First-principles data

Task: estimate the HSE06 + transition-state theory with r²SCAN prefactors result for V_O in low-density a-InGaZnO4 (5.24 g/cm³) (168-atom model no. 4) (remark: a learned potential made the glass; not checked against measurements).
Answer: log10 D (cm²/s) at 100 °C, q = +2 -25.8, log10 D (cm²/s) at 200 °C, q = +2 -20.9, log10 D (cm²/s) at 300 °C, q = +2 -17.8 and log10 D (cm²/s) at 400 °C, q = +2 -15.5